Sc5Pb3 (space group P63/mcm) by DFT-LDA => net magnetic moment μ 0.00 μB/atom
FeI2 (space group P-3m1) by vdW-DF-cx (remark: in its own antiferromagnetic order) => net magnetic moment μ 0.00 μB/atom
CdI2-type manganese(II) iodide by PBE+D3 (remark: D3 may have made this false; in its own antiferromagnetic order) => net magnetic moment μ 0.00 μB/atom
NiCr2O4 (space group Fd-3m) by r²SCANh (remark: in its own antiferromagnetic order) => net magnetic moment μ 0.00 μB/atom [measured: saturation moment per atom 0.0471 μB (spinel, 4 K)]